Sn2HgZnAs4 [I-4] | MACE-MPA-0 (machine-learned potential) | volume per atom: 27.8 Å^3/atom
CaSc2HfO6 [R-3] | SevenNet-0 (machine-learned potential) | formation energy from the elements: -3.44 eV atom⁻¹
HgSrC2O6 [R-3] | HSE06 | formation energy from the elements: -1.68 eV atom⁻¹
Sr2SH2 [I4/mmm], on the lattice of Ba2SH2 | PBEsol | calculated band gap: 2.11 eV
AlLi2BSe4 [I-4] | r2SCAN+D4 | harmonic mean of the directional hole effective masses: 0.475 mₑ
Au3Pt [Pmmm] | r2SCAN | room-temperature resistivity: 3.3 uOhm cm
PtSn2S5Se [P3m1] | MACE-MPA-0+D3(BJ) (machine-learned potential) | volume per atom: 21.7 Å^3/atom
InTa4C2P [P-6m2] | PBEsol | volume per atom: 14.3 Å^3/atom